Computed values

[transition-state theory on rev-vdW-DF2//r²SCAN+rVV10] Si₀.₅Ge₀.₅(100)-(2×1) with one Cl per dimer atom, etch step (*Ge)2GeCl2 + Cl2(g) → (*Ge)GeCl3 + *GeCl (Cl2 breaking the Ge-Ge back bond; once the site has reacted with 1 Cl2), at a site where one Ge atom starts bonded to Cl at 2.14, Cl at 2.25, Ge at 2.43, Ge at 2.53 Å, 1.22 nm² cell (remark: r2SCAN+rVV10 missed its lab check on barriers; a lower path may exist; includes the strain of a crowded layer; one random arrangement of the alloy): base-10 logarithm of the forward rate per unoccupied site in s⁻¹, from the gas at 1 Torr, 25 °C = -3.3, base-10 logarithm of the forward rate per unoccupied site in s⁻¹, from the gas at 1 Torr, 250 °C = -0.8, base-10 logarithm of the forward rate per unoccupied site in s⁻¹, from the gas at 1 Torr, 600 °C = 0.6, log10 of the rate constant (s⁻¹) from the adsorbed state at 25 °C = 4.2
[DFT-r2SCAN] indium zinc oxide (amorphous, 1 In per 5 Zn), O atom (neighbours Zn at 1.92 Å (which has 4 O), Zn at 1.98 Å (4 O), In at 2.18 Å (6 O), In at 2.20 Å (6 O)), quenched, defect-free, sample ID 1 (remark: not checked against measurements; a learned potential made the glass): initial-state O 1s core-level binding energy shift relative to the O average in the defect-free film = -0.22 eV
[r²SCAN ΔSCF on HSE06 geometries] model 3 of the SiO₂/Si(001) interface, Si atom (bonded to 2 O at 1.63 Å, 1 S at 2.12 Å and 1 Si at 2.31 Å; bonded to the added S; 0.1 Å into the Si from the interface) at a regular Si-Si bond with added S (charge 0; 1.5 Å into the Si from the interface) in a stack (remark: atoms' shifts narrowly missed their lab check; one small model of the interface; the frozen core made Si's shifts 12% too large in test molecules): Si 2p CLS vs. the average BE inside defect-free Si = 2.41 eV
[DFT-PBEsol] polar orthorhombic (Pca21) Hf0.5Zr0.5O2 with N on 3.12% of the anion sites and compensating vacancies on 1.56% of the O sites, (001) film at +2% biaxial strain, one quasi-random Hf16Zr16O61N2 cell, single domain, axis 1 the long one and 3 along the polarization as counted from fluorite (remark: not checked against measurements): C11 = 277 GPa, C22 = 356 GPa, C33 = 352 GPa, C23 = 112 GPa, C13 = 84 GPa, C12 = 89 GPa
[ωB97M-V//ωB97X-D3(BJ)] gaseous SiCl2Br2, name: dibromodichlorosilane: Br 4p component of the MO emptied upon vertical ionization = 94 %, Cl 3p component of the MO emptied upon vertical ionization = 5 %, r_rms (ionized orbital, vertical ionization) = 2.2 angstrom
[rev-vdW-DF2] F atom adsorbed on the surface of a freestanding 1T-ZrSe₂ monolayer (remark: depends on the cell's size; not checked against measurements): ΔHf(q = 0) vs F₂ gas = -2.44 eV
[r²SCAN+rVV10] substitutional N at an inner S site in a freestanding TiS₃ monolayer (remark: a lower bound, as the guest's own compounds aren't counted; not checked against measurements): E_form of the neutral defect, Ti-rich, N reference: N₂ gas = 0.90 eV, E_form of the neutral defect, S-rich, N reference: N₂ gas = 2.39 eV
[RPBE//rev-vdW-DF2] the reaction 10/3 Al3Ti(s) + TiF4(g) → 13/3 TiAl2(s) + 4/3 AlF3(s) (remark: this method missed its lab check, putting depositions too far uphill): ΔEel for the reaction = -1.82 eV, reaction Gibbs energy at 200 °C with all gaseous species at partial pressures of 1 bar = -0.63 eV, reaction Gibbs energy at 300 °C with all gaseous species at partial pressures of 1 bar = -0.40 eV, reaction Gibbs energy at 400 °C with all gaseous species at partial pressures of 1 bar = -0.18 eV
[DFT-r2SCAN] monoclinic indium gallium zinc oxide InGaZnO₄ (P2/m, monoclinic), aluminum–zinc defect pair (Al_{Ga}–Zn_{Ga}), Ga and Zn ordered in rows, charge -1, atom: Al with 5 O at 1.78 to 1.95 Å, part of the defect: Al Bader charge q (ground state) = 2.50 e
[r²SCAN ΔSCF] TaN(001)–amorphous HfO₂–TaN(001) junction with O added at an areal density of 4.8 nm⁻², Ta atom (bonded to 3 O at 2.04 to 2.09 Å and 5 N at 2.09 to 2.52 Å; 0.5 Å outside the electrode's outer plane) in a stack (remark: atoms' shifts narrowly missed their lab check; one small model of the interface; the stack has a lower, rebuilt form): Ta 4f chemical shift with respect to TaF₅ vapour (solid's binding energy from the Fermi level, vapour's from the vacuum level) = -10.69 eV, ΔBE (Ta 4f, vs. electrode-interior mean) = 1.17 eV
[HSE06-D3(BJ)//r²SCAN+rVV10 with a ωB97M-V cluster correction] (0001) face of alpha-quartz SiO₂ bearing 9.7 geminal silanols per square nanometer, etch step (*O)2SiCl2 + Cl2(g) → (*O)SiCl3 + *OCl (Cl2 breaking the Si-O back bond), lateral cell size: 1.44 nm² (remark: r2SCAN+rVV10 missed its lab check on barriers; a lower path may exist): reaction barrier measured from the adsorbed initial state = 3.22 eV, ΔE‡ measured from the separated reactants = 2.96 eV, activation energy of the reverse reaction = 0.63 eV, largest energy rise from any state to a later one on the reaction profile (overall barrier) = 3.22 eV
[r²SCAN+rVV10] amorphous HfO2 with 6.7 OH per nm², reaction O-H* + Hf(MeCp)2Me(OMe) → O-Hf(MeCp)2(OMe)* + CH4 (Hf(MeCp)2Me(OMe) = methoxo(methyl)bis(methylcyclopentadienyl)hafnium) at a full inhibitor layer of aniline (bound by aniline + OH* → C6H6N* + H2O; 4.2 per nm²), 1.19 nm² cell (remark: not checked against measurements; a surface atom is drawn up, over an unknown barrier; from a constrained structure, not a true saddle; one patch of a glass that a learned potential made): transition-state energy referenced to the reactants at infinite separation = 2.92 eV, energy barrier with respect to the adsorbed state = 3.72 eV, change in transition-state energy due to the inhibitor (inhibited − uninhibited, most favorable site on each) = 3.54 eV
[harmonic transition-state theory on RPBE//rev-vdW-DF2] dissociation of adsorbed SiH₂F₂ into adsorbed SiH₂F and an adsorbed F atom on Si-terminated IrSi(011) (axes b < a < c) (remark: the path may rise further; only an estimate, as no saddle converged; the reactant is unbound in this method, so this means little): log10 of the forward rate constant in s⁻¹ at 200 °C = 3.4, log10 of the forward rate constant in s⁻¹ at 300 °C = 4.8, log10 of the forward rate constant in s⁻¹ at 400 °C = 5.8
[RPBE//rev-vdW-DF2] Mo(cyclo[CCHCHCHCH]) adsorbed on Mo(111) (remark: the same calculation in rev-vdW-DF2 missed its lab check): formation energy referenced to solid Mo and gas-phase CH₄ and H₂ = 5.77 eV
[rev-vdW-DF2] 5-layer stack of BN in Ab Bc Cb Ba Ab stacking, stacking listed bottom to top, anions in uppercase (remark: not checked against measurements): a (constrained to the monolayer lattice constant aML) = 2.509 angstrom, interlayer E_bind (per interface) = 21.22 meV Å⁻², electrostatic potential jump from the vacuum below to the vacuum above = 281.3 mV, out-of-plane polarization P_2D (positive upward) = 2.491 pC/m
[ωB97M-V without VV10//ωB97X-D3(BJ)] gaseous As(SiH3), name: (silyl)arsenic: μ_tot = 0.17 D
[r²SCAN+rVV10] a shorted capacitor of polar (Pca21) HfO2 (001) between Ir(111) electrodes, 8 cation planes thick, fcc Ir strained to fit the film, abrupt single-domain model, polarization counted from cubic fluorite, planes counted from the interface that the polarization points away from (remark: not checked against measurements; the electrode is strained by up to 6.4%): average Bader charge of the cations in cation plane 1 = 2.60 e, average Bader charge of the cations in cation plane 2 = 2.66 e, average Bader charge of the cations in cation plane 3 = 2.66 e, average Bader charge of the cations in cation plane 4 = 2.66 e, average Bader charge of the cations in cation plane 5 = 2.66 e, average Bader charge of the cations in cation plane 6 = 2.66 e
[DFT-r2SCAN] F-decorated O vacancy near the interface of amorphous HfO₂ on amorphous InGaZnO₄, distance from interface 1 into the amorphous HfO₂: 5.7 Å (remark: one site in one model; a lower structure may be missing; not checked against measurements): fluorine binding energy with respect to interstitial F 5.5 Å into amorphous HfO₂ (positive = bound), Fermi level at the valence-band maximum of amorphous InGaZnO₄ = -0.64 eV, binding energy (positive if bound) relative to interstitial F 5.5 Å into the amorphous HfO₂, Fermi level at mid-gap of amorphous InGaZnO₄ = 0.87 eV, F dissociation energy to interstitial F 5.5 Å into a-HfO₂, EF at the CBM of a-InGaZnO₄ = 1.23 eV
[r²SCAN ΔSCF] amorphous In-Ga-Zn oxide (In:Ga:Zn = 3:2:1), random atom, defect-free (remark: not checked against measurements; a learned potential made the glass): O 1s core-level binding energy shift relative to the O average in the defect-free film, averaged over the 4 sites bonded to 2 In and 1 Ga = -0.03 eV, O 1s core-level binding energy shift relative to the O average in the defect-free film, averaged over the 3 sites bonded to 3 In and 1 Ga = 0.07 eV, Zn 2p XPS binding-energy shift from the element's mean in the defect-free film (4-site average) = -0.02 eV, Zn 2p core-level shift (CLS) from the mean Zn 2p BE of the defect-free film, minimum across 4 sites = -0.28 eV, Zn 2p chemical shift with respect to the average Zn 2p binding energy in the defect-free film, highest of 4 sites = 0.23 eV, 1σ width of the Zn 2p core-level shift (CLS) distribution for 4 sites = 0.22 eV
[DFT-r2SCAN] indium zinc oxide (amorphous, 1 In per 1 Zn), In atom (bonded to 6 O; 3.83 Å from the defect) at interstitial H (charge +1; as a hydroxyl; nearest metals Zn at 2.4 Å, In at 2.5 Å, Zn at 2.6 Å, In at 2.7 Å and Zn at 2.7 Å) (remark: such values missed their lab check, which had only other elements; a learned potential made the glass; includes a lasting rearrangement of the glass; the sign means little, as η is near 1): ¹¹⁵In quadrupolar coupling constant C_Q = 189 MHz, EFG asymmetry parameter η = 0.90
[r²SCAN-D4//ωB97X-D3(BJ)] reactant complex of the gas-phase ligand exchange SiH(N(CH3)2)3 + Al(CH3)3 → Si(CH3)(N(CH3)2)3 + AlH(CH3)2, singlet state (remark: not checked against measurements): H_rel (298 K, separated reactants as zero) = -79.6 kJ/mol
[DFT-PBEsol] diffusion of Co atoms along the Σ5 (210) symmetric tilt grain boundary ([001] tilt axis) in bcc Nb (remark: the same calculation in r2SCAN missed its lab check): activation energy for diffusion along [001] (including any defect formation energy) = 1.26 eV
[ωB97M-V/C-PCM//B3LYP-D4] the aqueous cleavage of the Ga-P bond of Ga(OH)2(H2O)-PH2 (a cluster model of GaP) by HF2⁻, 3 further explicit waters, etchant at 1 mol/L, a path on which the metal first binds the new group (remark: this method missed its lab check; in ωB97M-V/SMD it lies below a neighboring minimum, so is no barrier from that side; includes the metal's uptake of water; the metal may hold too few waters): ΔG(separated reactants → Ga-P cleavage TS3) at 25 °C = -16.5 kJ/mol
[r²SCAN-D4//ωB97M-V] gas-phase reaction W(OtBu)5 → W(OH)(OtBu)4 + Me2C=CH2 (remark: not checked against measurements; the functionals disagree widely; the program warned about an electronic state): single-step enthalpy barrier at 298 K = 108.9 kJ/mol
[DFT-PBEsol] Ba3Cd2As4 (C2/m), r2SCAN structure, axes b < c < a (remark: without dispersion, so weakly bound layers or chains may lie too far apart; its Fermi surface is small, so slight doping could change this greatly; it has a gap, or nearly one, in some functional, so may be no metal): Fermi velocity averaged over the Fermi surface = 3.66 ×10⁵ m/s
[DFT-r2SCAN] indium gallium oxide (amorphous, 1 In per 2 Ga), In atom (with a share of the trapped electrons; neighbours O at 2.02, 2.12 and 2.19 Å; nearest metal Ga at 2.54 Å; 2.08 Å from the defect) at an O vacancy (charge 0; the missing O was bonded to 1 In and 2 Ga; nearest metals Ga at 1.4 Å, Ga at 2.0 Å, In at 2.1 Å, Ga at 3.4 Å and Ga at 3.4 Å) (remark: such values missed their lab check, which had only other elements; a learned potential made the glass): ¹¹⁵In quadrupolar coupling constant C_Q = -473 MHz, EFG asymmetry parameter η = 0.15
[scalar-relativistic ωB97M-V] an isolated pair of neutral P and W atoms, lowest electronic state found, relative to the separate atoms (remark: not checked against measurements): V(r = 0.25 Å) = 10303.0 eV, V(r = 0.3 Å) = 6556.9 eV, V(r = 0.35 Å) = 4388.1 eV, V(r = 0.4 Å) = 3048.4 eV, V(r = 0.45 Å) = 2162.4 eV, V(r = 0.5 Å) = 1553.9 eV
[ωB97M-V//ωB97X-D3(BJ)] the gas-phase dissociative electron attachment e⁻ + MoF3 → MoF2⁻ + F (remark: not checked against measurements; a ground state's spin is unsure): 0 K thermochemical limit for the reaction = 4.16 eV
[PBE0-D3(BJ)//ωB97X-D3(BJ)] gaseous WOF, name: fluorooxotungsten (remark: the doublet is spin-contaminated, so the true gap may differ much): electronic energy of the doublet relative to the quartet = 0.53 eV
[ωB97M-V//ωB97X-D3(BJ)] gas-phase dissociation InMe2(CH2Ph) → InMe(CH2Ph) + CH3 (remark: not checked against measurements): bond dissociation energy (BDE) at 0 K = 2.69 eV
[r²SCAN+rVV10] Si(111):F with a single F on every topmost Si atom, surface Si atom (bonded to F and 3 Si; 1.6 Å below the surface's top heavy atom; one of 9 alike) (remark: an idealized termination): r(Si-F) = 1.60 angstrom, minimum bond distance r_min(Si–Si) = 2.34 angstrom, longest Si–Si bond = 2.35 angstrom
[scalar-relativistic r²SCAN] an isolated pair of neutral Al and K atoms, lowest electronic state found, the interaction energy over the bare nuclei's repulsion (remark: not checked against measurements): ratio of the interatomic potential to the unscreened nuclear Coulomb repulsion at 2.6 Å = -6.84e-05, ratio of the interatomic potential to the unscreened nuclear Coulomb repulsion at 2.8 Å = -0.000315